Simulation summary

According to r²SCAN, for the best-conducting or the mean polarisation, Hg8In (I4/mmm) (remark: above a zero of ε1 at 1.32 eV that is too damped to count) has an E_pl of the lowest plasmon mode (best-conducting or average polarization) of 8.67 eV. At the r²SCAN, for the best-conducting or the mean polarisation level, Zr₄AlC₃ (P6₃/mmc) (remark: above a zero of ε1 at 0.96 eV that is too damped to count) shows an E_pl of the lowest plasmon mode (best-conducting or average polarization) of 16.71 eV. According to r²SCAN+rVV10, for the best-conducting or the mean polarisation, Zr₅Sn₃Si (P6₃/mcm) (remark: above a zero of ε1 at 1.15 eV that is too damped to count) has an E_pl of the lowest plasmon mode (best-conducting or average polarization) of 16.66 eV. According to r²SCAN, for the best-conducting or the mean polarisation, Ti₄NbN₄ (I4/m) (remark: above a zero of ε1 at 4.08 eV that is too damped to count) has an E_pl of the lowest plasmon mode (best-conducting or average polarization) of 15.91 eV. At the r²SCAN, for the best-conducting or the mean polarisation level, CaPtGe (Pnma) (remark: above a zero of ε1 at 2.65 eV that is too damped to count) shows an E_pl of the lowest plasmon mode (best-conducting or average polarization) of 13.74 eV. According to PBEsol, for the best-conducting or the mean polarisation, B2 NiAl (wavelength: 555, thickness: 200) (remark: above a zero of ε1 at 1.80 eV that is too damped to count) has an E_pl of the lowest plasmon mode (best-conducting or average polarization) of 17.39 eV. At the r²SCAN, for the best-conducting or the mean polarisation level, Sc₁₁Ga₁₀ (I4/mmm) (remark: above a zero of ε1 at 0.63 eV that is too damped to count) shows an E_pl of the lowest plasmon mode (best-conducting or average polarization) of 14.21 eV. According to r²SCAN+rVV10, for the best-conducting or the mean polarisation, Ta3B2 (P4/mbm) (remark: above a zero of ε1 at 1.49 eV that is too damped to count) has an E_pl of the lowest plasmon mode (best-conducting or average polarization) of 23.31 eV. According to r²SCAN, for the best-conducting or the mean polarisation, AlTi₄N₃ (P6₃/mmc) (remark: above a zero of ε1 at 1.24 eV that is too damped to count) has an E_pl of the lowest plasmon mode (best-conducting or average polarization) of 13.58 eV. According to r²SCAN+rVV10, for the best-conducting or the mean polarisation, Sc₇Ga₂Te₂ (C2/m) (wavelength: 633, thickness: 10) (remark: above a zero of ε1 at 1.19 eV that is too damped to count) has an E_pl of the lowest plasmon mode (best-conducting or average polarization) of 15.08 eV. According to r²SCAN, for the best-conducting or the mean polarisation, Zr3TlS (Pm-3m) (remark: above a zero of ε1 at 1.11 eV that is too damped to count) has an E_pl of the lowest plasmon mode (best-conducting or average polarization) of 8.62 eV. At the PBEsol, for the best-conducting or the mean polarisation level, Tb2GeSi (Amm2) (wavelength: 633, thickness: 10) (remark: above a zero of ε1 at 1.29 eV that is too damped to count) shows an E_pl of the lowest plasmon mode (best-conducting or average polarization) of 14.72 eV. At the r²SCAN+rVV10, for the best-conducting or the mean polarisation level, CdSn₂As₂ (R3̄m) (remark: above a zero of ε1 at 1.34 eV that is too damped to count) shows an E_pl of the lowest plasmon mode (best-conducting or average polarization) of 14.39 eV. According to r²SCAN, for the best-conducting or the mean polarisation, TmCo₂Ga₃ (Cmcm) (remark: above a zero of ε1 at 0.32 eV that is too damped to count) has an E_pl of the lowest plasmon mode (best-conducting or average polarization) of 14.99 eV. According to r²SCAN, for the best-conducting or the mean polarisation, Ca7Sb3O2 (Cmmm) (remark: above a zero of ε1 at 1.21 eV that is too damped to count) has an E_pl of the lowest plasmon mode (best-conducting or average polarization) of 9.15 eV. At the r²SCAN+rVV10, for the best-conducting or the mean polarisation level, In₄PbBi₃ (I4/mcm) shows an E_pl of the lowest plasmon mode (best-conducting or average polarization) of 12.72 eV.